Within BLYP, a neutral v_{Si} center in beta-trisilicon tetranitride (28-atom simulation cell) is found to have a net spin magnetic moment per cell of 3.926 μB and a maximum atom-resolved spin moment of 0.817 μB.

N substituting for O in KBe2BO3F2 (R32) (1 in 12) was studied in r2SCAN+D3(BJ), where its net spin magnetic moment per cell equals 1 μB and its maximum atom-resolved spin moment equals 0.423 μB.

A neutral v_{P} center (next to 1 Ga and 3 In) in hexagonal Ga2InP3 (P63mc, No. 186) (36-atom simulation cell) was studied in DFT-PBEsol (remark: doubtful: the moment doesn't fit the electron count, so bands are partly filled on this k-mesh), where its net spin magnetic moment per cell equals 0.876 μB and its maximum atom-resolved spin moment equals 0.083 μB.

A neutral S vacancy in MnS (R-3m) (28-atom cell) was studied in TPSS, where its net spin magnetic moment per cell equals 0.000 μB and its maximum atom-resolved spin moment equals 4.165 μB.

Pb substituting for Mn in MnTaSe2Te2 (P-6m2) (1 in 4) was studied in DFT-PBE (remark: not the ground state; doubtful), where its net spin magnetic moment per cell equals 8.897 μB.

A neutral Zn vacancy in Zn2SiO4 (I-42d) (28-atom cell) was studied in DFT (LDA) (remark: doubtful), where its net spin magnetic moment per cell equals 2 μB.

Within revPBE, a Sn_{P} center in tetragonal MoPO5 (P4/n, No. 85) (site fraction 1/4) is found to have a net spin magnetic moment per cell of 3 μB and a maximum atom-resolved spin moment of 0.583 μB.

In substituting for Ge in GeSiO4 (C2221) (1 in 4) was studied in DFT-PBE, where its net spin magnetic moment per cell equals 1 μB and its maximum atom-resolved spin moment equals 0.112 μB.

A neutral Mo_{S} center in 2H-moly disulfide (P63/mmc, No. 194) (24-atom simulation cell) was studied in rVV10, where its net spin magnetic moment per cell equals 2 μB and its maximum atom-resolved spin moment equals 1.585 μB.

A neutral P_{i} center in cubic In3AlP4 (P-43m, No. 215) (32-atom simulation cell) was studied in DFT-PBEsol, where its net spin magnetic moment per cell equals 0.981 μB and its maximum atom-resolved spin moment equals 0.175 μB.

Within SCAN, a neutral B interstitial in Cr2S3 (R-3) (30-atom cell) (remark: doubtful) is found to have a net spin magnetic moment per cell of 0.999 μB.

A C_{P} center (site 1 of 2) in a sheet of Ge4P2BrCl (x_C = 12.5%) was studied in DFT (r2SCAN) (remark: doubtful: the moment doesn't fit the electron count, so bands are partly filled on this k-mesh), where its net spin magnetic moment per cell equals 0.556 μB and its maximum atom-resolved spin moment equals 0.054 μB.

Within DFT (r2SCAN), a neutral v_{In} center in orthorhombic InScN2 (Pmmn, No. 59) (32-atom simulation cell) (remark: doubtful: the moment doesn't fit the electron count, so bands are partly filled on this k-mesh) is found to have a net spin magnetic moment per cell of 2.652 μB and a maximum atom-resolved spin moment of 0.236 μB.

A Cu_{Hg} center in tetragonal Zn3HgS4 (P-4m2, No. 115) (ε_biaxial = +1.2%, strain plane (001) in the ordered-cell basis, doping level 1/4) was studied in DFT (LDA) (remark: doubtful), where its net spin magnetic moment per cell equals 0.000 μB and its maximum atom-resolved spin moment equals 0.000 μB.

A neutral Cu_{i} center in monoclinic ZnCaF4 (C2/c, No. 15) (24-atom simulation cell) was studied in DFT (LDA) (remark: doubtful), where its net spin magnetic moment per cell equals 0.000 μB and its maximum atom-resolved spin moment equals 0.000 μB.

A Se_{N} center in a sheet of boron nitride (BN) (site fraction 1/16) was studied in DFT-PBEsol, where its net spin magnetic moment per cell equals 1 μB and its maximum atom-resolved spin moment equals 0.089 μB.